Simulation summary

[ωB97M-V//ωB97X-D3(BJ)] gaseous Mo(HCOO)F4: ground-state spin multiplicity = 2
[ωB97M-V//ωB97X-D3(BJ)] gaseous Pd(OH)(dmap)⁻, anion of: (1-dimethylamino-2-propoxo)(hydroxo)palladium: ground-state spin multiplicity = 2